{"formula": "BaCaGa2Si2", "sg": "P63/mmc", "xc": "r2SCAN", "plasma energy [eV]": 3.36, "√⟨v_F²⟩ [×10⁵ m/s]": 4.72, "product of electrical resistivity ρ and carrier mean free path λ [×10⁻¹⁶ Ω m²]": 21.7, "smallest principal plasma frequency [eV]": 2.84, "plasma frequency along the direction where it is highest [eV]": 3.59, "product of resistivity and electron mean free path along the most favourable axis [×10⁻¹⁶ Ω m²]": 19.1}
{"formula": "As4 Hf2 Ni4 Ti1", "sg": "No. 6", "xc": "r2SCAN", "plasma energy [eV]": 1.08, "√⟨v_F²⟩ [×10⁵ m/s]": 1.90, "product of electrical resistivity ρ and carrier mean free path λ [×10⁻¹⁶ Ω m²]": 91.3, "smallest principal plasma frequency [eV]": 0.87, "plasma frequency along the direction where it is highest [eV]": 1.20, "product of resistivity and electron mean free path along the most favourable axis [×10⁻¹⁶ Ω m²]": 77.2}
{"formula": "Ag1 Cd2 Mg1", "sg": "No. 59", "xc": "r2SCAN", "plasma energy [eV]": 7.44, "√⟨v_F²⟩ [×10⁵ m/s]": 12.8, "product of electrical resistivity ρ and carrier mean free path λ [×10⁻¹⁶ Ω m²]": 11.8, "smallest principal plasma frequency [eV]": 6.99, "plasma frequency along the direction where it is highest [eV]": 7.71, "product of resistivity and electron mean free path along the most favourable axis [×10⁻¹⁶ Ω m²]": 11.1}
{"formula": "Fe1 Nb2 Si2", "sg": "No. 12", "xc": "r2SCAN", "plasma energy [eV]": 1.77, "√⟨v_F²⟩ [×10⁵ m/s]": 1.83, "product of electrical resistivity ρ and carrier mean free path λ [×10⁻¹⁶ Ω m²]": 31.1, "smallest principal plasma frequency [eV]": 1.61, "plasma frequency along the direction where it is highest [eV]": 1.95, "product of resistivity and electron mean free path along the most favourable axis [×10⁻¹⁶ Ω m²]": 26.3}
{"formula": "C2 Hf1 Sc3 Se2", "sg": "No. 156", "xc": "r2SCAN", "plasma energy [eV]": 2.98, "√⟨v_F²⟩ [×10⁵ m/s]": 4.31, "product of electrical resistivity ρ and carrier mean free path λ [×10⁻¹⁶ Ω m²]": 24.8, "smallest principal plasma frequency [eV]": 0.65, "plasma frequency along the direction where it is highest [eV]": 3.62, "product of resistivity and electron mean free path along the most favourable axis [×10⁻¹⁶ Ω m²]": 16.9}
{"formula": "Al1 Li1 Pt2 Sr2", "sg": "No. 72", "xc": "r2SCAN", "plasma energy [eV]": 2.68, "√⟨v_F²⟩ [×10⁵ m/s]": 4.51, "product of electrical resistivity ρ and carrier mean free path λ [×10⁻¹⁶ Ω m²]": 33.7, "smallest principal plasma frequency [eV]": 1.81, "plasma frequency along the direction where it is highest [eV]": 3.27, "product of resistivity and electron mean free path along the most favourable axis [×10⁻¹⁶ Ω m²]": 24.1}
{"formula": "B2 Ni8 Pt1 Si4", "sg": "No. 121", "xc": "r2SCAN", "plasma energy [eV]": 2.81, "√⟨v_F²⟩ [×10⁵ m/s]": 3.06, "product of electrical resistivity ρ and carrier mean free path λ [×10⁻¹⁶ Ω m²]": 20.7, "smallest principal plasma frequency [eV]": 1.78, "plasma frequency along the direction where it is highest [eV]": 4.16, "product of resistivity and electron mean free path along the most favourable axis [×10⁻¹⁶ Ω m²]": 9.70}
{"formula": "Ge1 Ni1 Pt2", "sg": "No. 140", "xc": "r2SCAN", "plasma energy [eV]": 1.60, "√⟨v_F²⟩ [×10⁵ m/s]": 2.66, "product of electrical resistivity ρ and carrier mean free path λ [×10⁻¹⁶ Ω m²]": 55.9, "smallest principal plasma frequency [eV]": 1.33, "plasma frequency along the direction where it is highest [eV]": 1.72, "product of resistivity and electron mean free path along the most favourable axis [×10⁻¹⁶ Ω m²]": 47.6}
{"formula": "La4 Ni1 Zn3", "sg": "No. 123", "xc": "r2SCAN", "plasma energy [eV]": 3.76, "√⟨v_F²⟩ [×10⁵ m/s]": 3.95, "product of electrical resistivity ρ and carrier mean free path λ [×10⁻¹⁶ Ω m²]": 15.2, "smallest principal plasma frequency [eV]": 3.00, "plasma frequency along the direction where it is highest [eV]": 4.09, "product of resistivity and electron mean free path along the most favourable axis [×10⁻¹⁶ Ω m²]": 12.9}
{"formula": "Cu1 Pt2 Sr2", "sg": "No. 71", "xc": "r2SCAN", "plasma energy [eV]": 4.17, "√⟨v_F²⟩ [×10⁵ m/s]": 6.99, "product of electrical resistivity ρ and carrier mean free path λ [×10⁻¹⁶ Ω m²]": 20.6, "smallest principal plasma frequency [eV]": 3.23, "plasma frequency along the direction where it is highest [eV]": 5.05, "product of resistivity and electron mean free path along the most favourable axis [×10⁻¹⁶ Ω m²]": 16.5}
{"formula": "Ti3NbZn", "sg": "C2/m", "xc": "r2SCAN", "plasma energy [eV]": 1.62, "√⟨v_F²⟩ [×10⁵ m/s]": 1.36, "product of electrical resistivity ρ and carrier mean free path λ [×10⁻¹⁶ Ω m²]": 27.5, "smallest principal plasma frequency [eV]": 1.55, "plasma frequency along the direction where it is highest [eV]": 1.67, "product of resistivity and electron mean free path along the most favourable axis [×10⁻¹⁶ Ω m²]": 26.2}
{"formula": "Co2 La2 Zn3", "sg": "No. 12", "xc": "r2SCAN", "plasma energy [eV]": 2.20, "√⟨v_F²⟩ [×10⁵ m/s]": 2.54, "product of electrical resistivity ρ and carrier mean free path λ [×10⁻¹⁶ Ω m²]": 28.5, "smallest principal plasma frequency [eV]": 1.75, "plasma frequency along the direction where it is highest [eV]": 2.54, "product of resistivity and electron mean free path along the most favourable axis [×10⁻¹⁶ Ω m²]": 23.3}